* hydroxylated wurtzite ZnO(10-10) slab with surface densities of 3.0 terminal OH, 3.0 bridging OH and 3.0 H2O per nm², N atom (in C8H25HfN4; bonded to 2 C and Hf; one of 3 alike) of reacted Hf(NMe2)4 (turned into C8H25HfN4 (with H from the slab, on O)), coverage = 0.75/nm2: r2SCAN on r2SCAN+rVV10 geometries (remark: other products may be lower) ground-state QTAIM charge of N -1.29 e, Q_Bader of N (final state, incl. core-hole charge) -1.20 e, Bader electrons gained by the adsorbate upon core-hole creation (overestimates the charge transfer) 0.12, highest minus lowest initial-state N 1s core-level shift (CLS) among like atoms 0.22 eV
* bare Pnma-NiSi(010) (shortest cell edge along b), N atom (bonded to 2 C and Ta, and to Si of the surface) of intact adsorbed Ta(NtBu)(NEt2)3, coverage = 0.44/nm2: r2SCAN on r2SCAN+rVV10 geometries (remark: the thin slab distorts; the surface is metastable, as it has a lower form) ground-state QTAIM charge of N -1.47 e, Q_Bader of N (final state, incl. core-hole charge) -1.30 e, Bader electrons gained by the adsorbate upon core-hole creation (overestimates the charge transfer) 0.45